Task: estimate the RPBE ΔSCF on r2SCAN+rVV10 geometries result for a surface Cu atom (bonded to 7 Cu, and to C of the adsorbate; 0.1 Å above the adsorbate-free surface's top heavy atom; Cu-Cu 2.46 to 2.54 Å, Cu-adsorbate C 2.08 Å) beside the adsorbed product of the step CoCp(CO)2 → Co(C5H5)(CO)* + CO* on bare Cu(110) (coverage 0.93 per nm²) (remark: its lab check passed, but had no case like this; the product may have lower forms).
Answer: Cu 2p3/2 core-level binding energy relative to E<sub>F</sub> (calibrated against one experimental peak) 932.79 eV and Cu 2p3/2 BE shift from the substrate signal -0.02 eV